tetragonal Nb-Ta-Al-Mo compound Nb4TaAlMo2 [P4/mmm, #123] by LDA (remark: doubtful: it includes the strain energy of another functional's geometry) -> alloy formation enthalpy from the Fm-3m parent compounds Nb2AlMo and Nb2TaMo -24.33 meV atom⁻¹